First-principles data

compound & system & method & remark & ⁷³Ge A-tensor principal component with the smallest absolute value [MHz] & principal HFCC A(⁷³Ge), intermediate in magnitude [MHz] & ⁷³Ge principal hyperfine coupling constant (largest in magnitude) [MHz] \\
\hline
Ge & substitutional chromium (Cr$_\text{Ge}$), at the measured lattice, charge 0, spin 1, about Td symmetry, nucleus: Ge with 3 Ge at 2.45 Å and 1 Cr at 2.48 Å, 2.48 Å from the atom with the most spin, mean of 4 alike & DFT-HSE06 & may be spin-contaminated; the isotropic part lacks core polarization & 35.4 & 35.4 & 50.8 \\